Simulation summary

We ran DFT-r2SCAN on V_N near the HfO2/GaN(0001) interface (1.5 Å into the GaN from interface 1, the Ga face, (0001), of GaN against HfO2, total charge +1, reaction: the N vacancy + H2 → 2 H on its cations) (remark: one path at one site in one model; a doubtful saddle; may include a change elsewhere in the stack; no saddle lies above both ends; more than one step, with one saddle converged; the path dips below its end; not checked against measurements) and found that its reverse energy barrier is 2.01 eV. When C_O–La_Hf in monoclinic hafnium(IV) oxide in #14 (charge 0, spin 1/2, on the O site with 4 Hf at a mean 2.20 Å, about C1 symmetry, nucleus: Hf with 6 O at 2.02 to 2.21 Å and 1 C at 2.49 Å, 2.49 Å from the atom with the most spin) is calculated with DFT-HSE06, the Voronoi spin population of the atom is 0.059 electrons, the PAW-sphere s spin population of the atom is 0.002 electrons, the integrated p spin density inside the atomic PAW sphere is 0.007 electrons and the atomic d spin population ρd (PAW sphere) is 0.032 electrons. When an O atom (bonded to 2 In and 2 Ga; 3.16 Å from the defect) at an O vacancy holding one H (charge +1; as H on metal; the missing O was bonded to 3 Ga; nearest metals Ga at 1.6 Å, Ga at 2.8 Å, Ga at 2.9 Å, In at 3.1 Å and Ga at 3.5 Å) in non-crystalline In-Ga oxide of metal composition In:Ga = 1:2 is calculated with DFT-r2SCAN (remark: not checked against measurements; a learned potential made the glass; without the cell's charged background, about 0.2 eV higher per unit of positive charge; with the core hole its sign may differ), the initial-state ΔBE(O 1s) vs. the O mean in the defect-free film is 0.22 eV and the initial-state O 1s core-level binding energy shift relative to the same atom in the defect-free structure is -0.11 eV. We ran PBEsol ΔSCF on r2SCAN+rVV10 geometries on a C atom (in C6H18N3Ta; bonded to 3 H and N; one of 6 alike) of the adsorbed product of the step O-H* + O-Ta(NMe2)4* → (O)2Ta(NMe2)3* + HNMe2 (earlier: Ta(NMe2)5 binds at O-H and loses NMe2 as HNMe2) on OH-terminated amorphous InGaZnO4 (6.9 OH nm⁻²) (coverage 0.86 per nm²) (remark: its lab check passed, but had no case like this; one small patch, and a learned potential made the glass; the surface is metastable, as it has a lower form; the product may have lower forms) and found that its C 1s binding energy (referenced to the vacuum level of the adsorbate-free surface, calibrated to one measured line) is 290.92 eV. When a C atom (bonded to N and 3 C; C-N 1.51 Å, C-C 1.52 to 1.53 Å) of intact adsorbed SiH2(NHtBu)2 on clean β-Si3N4(0001) surface (coverage 0.67 per nm²) is calculated with PBEsol ΔSCF on r2SCAN+rVV10 geometries (remark: its lab check passed, but had no case like this; the surface is metastable, as it has a lower form; partly dissociated, with a bond stretched by over 18%; at best metastable, as a reacted form is lower), the C 1s binding energy (referenced to the vacuum level of the adsorbate-free surface, calibrated to one measured line) is 291.71 eV. When the recoil ejection of SiCl2 from the surface of reconstructed OH-terminated amorphous SiO2 surface with 4.1 HCl/nm² added (kick along the outward normal to the group SiCl2 as a whole, which has 2 Si-O bonds to the surface and whose Si lies 2.29 Å below the highest atom, 1.45 nm² cell at 0 K, one trajectory after a recoil of 24.4 eV) is calculated with r2SCAN molecular dynamics (remark: a learned potential made the glass), the potential energy gain after 76.45 fs is 16.04 eV, the potential energy gain after 91.45 fs is 15.69 eV and the potential energy gain after 107.95 fs is 15.39 eV. We ran LAK on r2SCAN geometries on an O atom (bonded to 1 In and 2 Ga; 3.77 Å from the defect) at interstitial H (charge -1; as a hydroxyl; nearest metals Ga at 2.6 Å, Ga at 2.7 Å, Ga at 2.8 Å, Ga at 2.9 Å and Ga at 3.0 Å) in non-crystalline In-Ga oxide of metal composition In:Ga = 1:5 (remark: such values missed their lab check; a learned potential made the glass; metals trap two of the electrons, and in HSE06 such forms are almost never as stable as charge +1; includes a lasting rearrangement of the glass) and found that its ¹⁷O quadrupolar coupling constant C_Q is -4.66 MHz. When an N atom (bonded to 3 Ga at 1.86 to 1.91 Å; 2.9 Å from the defect's centre; 1.0 Å into the GaN from the interface at the N face (000-1) of GaN) at an N vacancy (charge -1; 3.3 Å into the GaN from the interface at the N face (000-1) of GaN) in a stack of Si3N4/GaN stack with interfaces on the polar GaN faces is calculated with PBEsol ΔSCF on HSE06 geometries (remark: atoms' shifts narrowly missed their lab check; one small model of the interface), the N 1s binding energy shift referenced to the average in the interior of defect-free GaN is -1.29 eV, the initial-state N 1s CLS vs. the mean line of the defect-free GaN interior is -1.10 eV and the core-hole screening term in the nitrogen 1s photoemission shift from the mean line inside the GaN before the defect is introduced is -0.19 eV. We ran harmonic transition-state theory on r2SCAN+rVV10//rev-vdW-DF2 on SiHI3(ads) → SiHI2(ads) + I(ads) on Ni-terminated δ-Ni2Si(100) (axes b < a < c), Si-precovered at 15.3 nm⁻² (1.05 nm² cell) (remark: the same calculation in rev-vdW-DF2 missed its lab check on clean surfaces' barriers) and found that its decadic logarithm of the forward rate coefficient in s⁻¹ at 200 °C is 7.9, its decadic logarithm of the forward rate coefficient in s⁻¹ at 300 °C is 8.7, its decadic logarithm of the forward rate coefficient in s⁻¹ at 400 °C is 9.3, its log10 of the backward rate constant in site⁻¹ s⁻¹ at 300 °C and unit coverages is -0.5 and its log10 of the reaction probability per gas-surface collision at 300 °C is -2.5. When an F atom (in CHF2; bonded to C; accepting an H bond from N; one of 2 alike) of reacted CF2 (turned into CHF2 (with H from the slab, on N)) on Si(100)-(2×1), with one NH2 and one H on each dimer, and every NH2 on the same side of the row (coverage 0.85 per nm²) is calculated with r2SCAN+rVV10 (remark: other products may be lower), the d(F–C) is 1.40 Å, the H···acceptor distance of the hydrogen bond accepted from N is 2.17 Å and the height h above the top non-H atom of the adsorbate-free slab is 1.6 Å. We ran r2SCAN on HSE06 geometries on Si_Al–Zn_Al in AlN (aluminium nitride) (charge +1, spin 1/2, about C1 symmetry, nucleus: Zn with 4 N at 1.95 to 2.22 Å, part of the defect, 2.22 Å from the atom with the most spin) and found that its CQ(⁶⁷Zn) is 49.9 MHz and its Voronoi spin population of the atom is 0.055 electrons. We ran r2SCAN ΔSCF on r2SCAN+rVV10 geometries on a surface As atom (bonded to 2 Ga and As; 1.0 Å above the adsorbate-free surface's top heavy atom) beside reacted N2O (split into N2 (with no bond to the surface) and O (on Ga)) on clean GaAs(110) (coverage 0.74 per nm²) (remark: its lab check passed, but had no case like this; its calibration, in a metal, may not carry over; other products may be lower) and found that its As 3d5/2 binding energy (referenced to the vacuum level of the adsorbate-free surface, calibrated to one measured line) is 45.65 eV. We ran DFT-HSE06 on near-interfacial O_i defect in a SiO2/Si3N4 stack (1.5 Å into the amorphous Si3N4 from interface 2, bonded to 3 Si at charge +2, bonded to 2 Si at charge -2, Fermi level at the VBM of amorphous Si3N4, against O2 molecules) (remark: one site in one model; includes a wider rearrangement of the stack; the defect moves or rebonds away from this site; not checked against measurements) and found that its defect formation energy in charge state +2 is -0.26 eV and its defect formation energy in charge state +1 is -0.38 eV. When the reactant complex of the gas-phase ligand exchange Co(tmeda)Cl2 + Al(C2H5)3 → Co(tmeda)(C2H5)Cl + Al(C2H5)2Cl (quartet; tmeda: tetramethylethylenediamine) is calculated with r2SCAN-D4//ωB97X-D3(BJ) (remark: not checked against measurements), the enthalpy change from the free reactants at 298 K is -79.1 kJ/mol. We ran DFT-r2SCAN on an In atom (bonded to 5 O; 2.57 Å from the defect) at interstitial H (charge -1; as a hydroxyl; nearest metals Ga at 2.5 Å, In at 2.6 Å, In at 2.7 Å, Ga at 2.8 Å and In at 3.5 Å) in non-crystalline In-Ga oxide of metal composition In:Ga = 2:1 (remark: not checked against measurements; a learned potential made the glass; it may ionize in a larger cell; metals trap two of the electrons, and in HSE06 such forms are almost never as stable as charge +1; without the cell's charged background, about 0.2 eV higher per unit of positive charge; with the core hole its sign may differ) and found that its initial-state ΔBE(In 1s) vs. the In mean in the defect-free film is -0.18 eV and its initial-state In 1s core-level binding energy shift relative to the same atom in the defect-free structure is 0.37 eV. We ran RPBE//rev-vdW-DF2 on Al(N(CH3)2)3 adsorbed on Al/Sc-terminated Al3Sc(111) precovered with 10.3 Sc per nm² (2.03 nm² cell) (remark: the same calculation in rev-vdW-DF2 missed its lab check on clean surfaces; the surface itself rearranges) and found that its E_ads (negative if bound) is -2.46 eV and its E_ads − E_ads(clean surface), positive if weaker is -2.14 eV.